When Cu2CrSe4 [No. 40] is calculated with mBEEF, the near-Fermi-level density of states (DOS, window half-width ≈ 0.4 eV) is 0.553 states/eV per atom, the spin polarization near E_F is 30.87 % and the maximum site-projected spin moment is 2.273 Bohr magnetons.
We ran hybrid DFT (HSE06) on Fe5Ni6Ge [No. 12] and found that its near-Fermi-level density of states (DOS, window half-width ≈ 0.4 eV) is 0.276 states/eV per atom, its spin polarization near E_F is -22.57 % and its maximum site-projected spin moment is 3.368 Bohr magnetons.